SiBr(CH3)2(a) → Si(CH3)2(a) + Br(a) on the W(110) facet by r2SCAN+rVV10//rev-vdW-DF2 (remark: not checked against measurements) → energy change of the surface reaction, each species adsorbed on its own -3.49 eV
the reaction Mo(NH2)(PF3)4* → Mo(NH)(PF3)4* + H* on Mo/N-terminated β-Mo2N(001) by optB88-vdW//rev-vdW-DF2 (remark: the same calculation in rev-vdW-DF2 missed its lab check) → reaction barrier measured from the adsorbed reactant 1.21 eV
initially clean α-Al2O3(1-102) surface after adsorption of 0.8 HBr molecules per nm², reaction HBr(g) → HBr(surface, split or whole), A = 1.22 nm² per surface cell by HSE06//r2SCAN+rVV10 (remark: not checked against measurements) → mean differential reaction energy over the range from zero to this coverage -1.76 eV
aqueous-phase Ta–O bond scission via O-attack of NH2OH on the Ta2O5 model cluster TaO(OH)2-OTaO(OH)2, 3 added explicit waters, c(etchant) = 1 mol/L, via initial addition of the new group to the metal by ωB97M-V/SMD//B3LYP-D4 (remark: this method missed its lab check; includes the metal's uptake of water; the metal may hold too few waters; forms with a further bridge, which can be much lower, were left out) → electronic energy of the post-reaction complex with respect to the separated reactants -134.4 kJ mol⁻¹
gaseous TaF(NH2), name: amidofluorotantalum by G0W0@ωB97X-D3(BJ)//ωB97X-D3(BJ) (remark: not checked against measurements; a ground state's spin is unsure) → negative of the energy of occupied level 7 relative to vacuum, counted from the highest, degenerate levels grouped 15.9 eV, negative of the energy of occupied level 8 relative to vacuum, counted from the highest, degenerate levels grouped 17.3 eV, negative of the energy of occupied level 9 relative to vacuum, counted from the highest, degenerate levels grouped 26.7 eV, negative of the energy of occupied level 10 relative to vacuum, counted from the highest, degenerate levels grouped 35.4 eV
N2H4* dissociation to NH2NH* and H* on Ir(211) with 1.6 preadsorbed methylcyclopentadienyl groups per nm², lateral cell area: 1.82 nm² by harmonic transition-state theory on optB88-vdW//rev-vdW-DF2 (remark: the same calculation in rev-vdW-DF2 missed its lab check on clean surfaces' barriers) → log10 of the forward rate constant in s⁻¹ at 200 °C 8.5, log10 of the forward rate constant in s⁻¹ at 300 °C 9.2, log10 of the forward rate constant in s⁻¹ at 400 °C 9.8, 300 °C reverse rate constant per site at unit coverages, log10(k/s⁻¹) 2.2
gaseous Sb(SMe)3⁻, doublet, anion of: tris(methanethiolato)antimony by ωB97X-D3(BJ) → distance from the Sb centre to the nearest ligand S atom 2.427 Å, largest Sb–S separation between centre and ligand 2.608 Å, smallest S–Sb–S valence angle 81 degrees, maximum S–Sb–S valence angle 149 degrees
amorphous InGaZnO_x (In/Ga/Zn molar ratio 2/1/3), Ga atom (bonded to 4 O at 1.82 to 1.90 Å), defect-free, melt-quenched sample 4 by LAK on r2SCAN geometries (remark: such values missed their lab check; a learned potential made the glass; the sign means little, as η is near 1) → ⁷¹Ga quadrupolar coupling constant C_Q 14.0 MHz
monoclinic hafnium(IV) oxide (space group P21/c), Ba(Hf)–S(O) center, charge -1, spin 1/2, on the O site with 3 Hf at a mean 2.08 Å, about C1 symmetry, nucleus: Hf with 7 O at 2.05 to 2.29 Å, 3.39 Å from the atom with the most spin by HSE06 (remark: this charge is never the stable one; the isotropic part lacks core polarization) → ¹⁷⁷Hf isotropic hyperfine parameter a_iso -9.28 MHz, ¹⁷⁷Hf dipolar HFC A_dip (A∥ = A_iso + 2A_dip) -0.34 MHz
amorphous Ga-Zn mixed oxide with a molar Ga-to-Zn ratio of 1:2, Ga atom (bonded to 5 O; 3.77 Å from the defect) at an O vacancy with one H 2.6 Å away (charge -1; as H on metal; the missing O was bonded to 4 Zn; the metals nearest to the vacant site are Zn at 1.5 Å, Zn at 1.6 Å, Zn at 1.8 Å, Zn at 2.1 Å and Zn at 3.5 Å) by HSE06 on r2SCAN geometries (remark: such values missed their lab check; a learned potential made the glass; metals trap two of the electrons, and in HSE06 such forms are almost never as stable as charge +1) → ⁷¹Ga quadrupolar coupling constant C_Q 21.0 MHz
bimolecular gas-phase exchange WHCl5 + SiH4 → WH2Cl4 + SiH3Cl by r2SCAN-D4 on a saddle from the learned potential OrbMol-v2 (remark: not checked against measurements; DFT didn't confirm this saddle) → electronic energy of the singlet transition state relative to the separated reactants 12.1 kJ mol⁻¹
TiO2:Sc (rutile, 2 Sc_Ti + 1 V_O in 8 f.u.), lowest arrangement found, (110) film clamped to the lattice of IrO2, space group Imm2, the ideal rutile cell's axes a ≤ b by PBEsol (remark: not checked against measurements; for one orientation of the dopants; the film keeps a shear from its dopants' order) → a-axis length 4.550 Å, lattice constant b 4.550 Å, c-axis lattice constant 3.157 Å
amorphous InGaZnO_x (In/Ga/Zn molar ratio 5/1/3), Ga atom (bonded to 4 O; to 5 O without the defect; 3.18 Å from the defect) at interstitial H (charge -1; as a hydroxyl; nearest metals Zn at 2.4 Å, Zn at 2.5 Å, In at 2.7 Å, In at 3.0 Å and Zn at 3.1 Å) by LAK on r2SCAN geometries (remark: such values missed their lab check; a learned potential made the glass; it may ionize in a larger cell; metals trap two of the electrons, and in HSE06 such forms are almost never as stable as charge +1; the sign means little, as η is near 1) → ⁷¹Ga quadrupolar coupling constant C_Q -11.7 MHz
perovskite BaTiO3 with K substituting for 2 Ba and 1 missing O per 8 formula units, space group Cm, lowest-energy configuration sampled, fully relaxed at zero pressure by r2SCAN+rVV10 (remark: not checked against measurements) → ECoN(K) 11.4, maximum potassium offset with respect to its site in the ideal structure 0.07 Å, average Ti–ligand bond length 1.926 Å, min. Ti bond length 1.821 Å, ECoN(Ti) 4.8, maximum titanium offset with respect to its site in the ideal structure 0.24 Å
alpha-quartz SiO2 (space group P3221), Re on Si's site, charge +1, spin 1, about C2 symmetry, nucleus: O with 2 Si at 1.60 to 1.62 Å, 3.52 Å from the atom with the most spin, mean of 2 alike by r2SCAN on HSE06 geometries → ¹⁷O quadrupole coupling constant -5.00 MHz, Voronoi spin population of the atom 0.002 electrons
RuTi (space group Pm-3m), In impurity, chemical potentials bounded by the elemental phases or spontaneous vacancy formation, competing compounds not considered by PBEsol on r2SCAN geometries (remark: the same calculation in r2SCAN missed its lab check; this route is in doubt) → Q (V_Ru mechanism, equilibrium, Ru-rich, from the most stable site) 9.06 eV, equilibrium Ea for Ti-vacancy-assisted diffusion from the ground-state site, Ru-rich 4.91 eV, equilibrium Ea for Ru-vacancy-assisted diffusion from the ground-state site, Ti-rich 5.21 eV, Q (V_Ti mechanism, equilibrium, Ti-rich, from the most stable site) 7.10 eV
amorphous-phase GeSe, reaction Ge-Se + NH3 → Ge-NH2 + H-Se of one molecule with one Ge-Se bond, at a single Ge–Se bond (length 2.51 Å) picked for a low-lying product, the Ge attacked having 3 Se bonded and the Se leaving having 2 Ge, angled 101° to the bond, product structure by r2SCAN+rVV10 (remark: a learned potential made the glass; other bonds change too; the attacked bond doesn't fully break) → net atomic charge on the attacked Ge (Bader) 0.85 e, AIM charge on the departing selenium atom -0.29 e, atoms-in-molecules (AIM) net charge of the molecule's nitrogen -1.33 e, net Bader charge on the transferring H -0.04 e
single In atom adsorbed at the B step edge (triangular microfacet) of Pd(111) by PBEsol (remark: the program warned about an electronic state) → shortest distance to an Pd atom at the bottom of the step 2.67 Å, net Bader charge at the bottom of the step 0.59 e, absolute Hirshfeld spin magnetic moment at the base of the step 0.00 Bohr magnetons
wurtzite aluminium nitride, Be(Al)–Mg(Al) center, q = -1, S = 1/2, approximate Cs symmetry by PBEsol on HSE06 geometries → sum of Al atomic spin populations 0.02 electrons, sum of Be atomic spin populations 0.00 electrons, sum of Mg atomic spin populations 0.03 electrons, sum of N atomic spin populations 0.95 electrons
amorphous In-Zn mixed oxide with a molar In-to-Zn ratio of 1:1, Zn atom (bonded to 5 O and 1 H; to 4 O without the defect; 1.99 Å from the defect) at interstitial H (charge -1; as H on metal; nearest metals In at 1.9 Å, Zn at 2.0 Å, In at 2.2 Å, In at 3.0 Å and In at 3.4 Å) by r2SCAN (remark: such values missed their lab check; a learned potential made the glass; usually not the lowest form at this charge; includes a lasting rearrangement of the glass) → ⁶⁷Zn quadrupolar coupling constant C_Q -19.5 MHz, ηQ 0.38
3C-gallium monophosphide, Sn interstitial migration, path: the lowest for long-range travel, charge +2 by HSE06 (remark: a rival form or path lies close; not checked against measurements) → volume of migration, defined as +∂Em/∂p -0.7 Å³, minimum ∂Em/∂ε_biax over orientations, (001) plane, tensile strain positive -17 meV/%, rate of change of the diffusion barrier with equibiaxial tensile strain in the (001) plane, highest value over orientations 48 meV/%, smallest signed change in migration barrier per unit tensile strain over all orientations, uniaxial stress along [110] -11 meV/%, highest change in migration barrier per unit tensile strain over all orientations, uniaxial stress along [110] 45 meV/%
Mg3CdTe4 (space group P-43m), point defect O(Te), chemically ordered alloy, elemental reservoirs (Δμi = 0 for all species) by r2SCAN+rVV10 with HSE06 band edges (remark: not checked against measurements) → formation energy with the Fermi level at midgap -1.75 eV, defect charge state q (EF at midgap) 0.00 e
h-boron nitride, O(N)–V(B) center, at the measured lattice, charge 0, spin 1, about C2v symmetry, nucleus: B with 3 N at 1.44 to 1.45 Å, 3.7 Å from the atom with the most spin, mean of 2 alike, the higher in isotropic coupling's size of 2 such by HSE06 → ¹¹B quadrupolar coupling constant CQ 3.70 MHz, quadrupolar asymmetry parameter ηQ 0.01, Voronoi spin population of the atom 0.007 electrons, local s-channel spin population (PAW-sphere projection) 0.002 electrons, local p-channel spin population (PAW-sphere projection) 0.005 electrons
mono-Br-terminated Ge(111), one Br per top-layer Ge, etch step (*Ge)3GeBr + H2O(g) → (*Ge)3Ge(OH) + HBr(g) (H2O replacing Br), A = 1.25 nm² per surface cell by HSE06-D3(BJ)//r2SCAN+rVV10 (remark: not checked against measurements) → reactant adsorption energy before reaction (negative means binding) -0.14 eV, reaction energy from the separated reactants to the separated products 0.86 eV, reaction energy from the separated reactants to the adsorbed products, before desorption 0.50 eV, energy to desorb the gaseous product 0.36 eV